First-principles data

r²SCAN+rVV10 run on MgRu3Os3Al2Si7 (P-1), (10-1) surface (remark: about 0.9 eV more on a face of like energy) finished: semilocal ionisation energy = 3.46 eV, semilocal electron affinity = 3.07 eV
r2SCAN meta-GGA run on neodymium scandium oxide (Pnma, No. 62), (100) facet, against: InP (remark: 4f levels left out) finished: semilocal ionisation energy = 6.38 eV, semilocal electron affinity = 1.45 eV
r²SCAN+rVV10 run on SrSiN2 (P2_1/c, No. 14), (100) facet finished: semilocal ionisation energy = 2.21 eV, semilocal electron affinity = -1.12 eV
r²SCAN+rVV10 run on CsMgScSe3 (Cmcm, No. 63), (010) facet finished: semilocal ionisation energy = 3.24 eV, semilocal electron affinity = 1.14 eV
r²SCAN+rVV10 run on PbY2F8 (C2/m, No. 12), (110) facet (remark: edges about 1.0 eV deeper on a face of like energy) finished: semilocal ionisation energy = 7.99 eV, semilocal electron affinity = 1.66 eV
r²SCAN+rVV10 run on RbKLi2O2 (P4/nmm, No. 129), (001) facet finished: semilocal ionisation energy = 1.34 eV, semilocal electron affinity = -1.65 eV
r²SCAN+rVV10 run on GeNF (P-3m1, No. 164), (0001) facet finished: semilocal ionisation energy = 10.47 eV, semilocal electron affinity = 7.10 eV
r2SCAN meta-GGA run on Ba2WO2N2 (P2_1/c, No. 14), (010) facet finished: semilocal ionisation energy = 3.31 eV, semilocal electron affinity = 0.00 eV
r2SCAN meta-GGA run on Cs2Y2OF6 (Immm, No. 71), (001) facet finished: semilocal ionisation energy = 5.21 eV, semilocal electron affinity = 0.29 eV
r²SCAN+rVV10 run on Mg4CdS5 (I4/m, No. 87), (310) facet, against: water finished: semilocal ionisation energy = 5.46 eV, semilocal electron affinity = 2.86 eV
r²SCAN+rVV10 run on antifluorite dilithium telluride, (111) facet, against: InP finished: semilocal ionisation energy = 4.63 eV, semilocal electron affinity = 1.77 eV
r²SCAN+rVV10 run on BaSi(BO3)2 (R-3, No. 148), (10-14) facet finished: semilocal ionisation energy = 6.85 eV, semilocal electron affinity = 1.38 eV
r²SCAN+rVV10 run on Cs2NiTe3 (Cmcm, No. 63), (110) facet (remark: the crystal distorts in a learned potential) finished: semilocal ionisation energy = 3.02 eV, semilocal electron affinity = 2.73 eV
r²SCAN+rVV10 run on GaTi2VO8 (Cmce), (001) surface, against: water finished: semilocal ionisation energy = 7.61 eV, semilocal electron affinity = 6.24 eV
r²SCAN+rVV10 run on potassium hexafluoroaurate(V) (R-3, No. 148), (11-20) facet finished: semilocal ionisation energy = 9.50 eV, semilocal electron affinity = 6.75 eV
r²SCAN+rVV10 run on BaGeN2 (Cmce, No. 64), (010) facet finished: semilocal ionisation energy = 2.07 eV, semilocal electron affinity = -0.64 eV